First-principles data

Co* on Co/Si-terminated CoSi₂(110) (1.21 nm² cell) was studied in optB88-vdW//rev-vdW-DF2 (remark: not checked against measurements; the surface itself rearranges; lies above a mixture of thinner and denser layers in rev-vdW-DF2; may be far too high, as forms that rebuild the surface were set aside), where its average formation energy per adsorbate with respect to solid Co, 19.8 adsorbates/nm² equals 0.25 eV.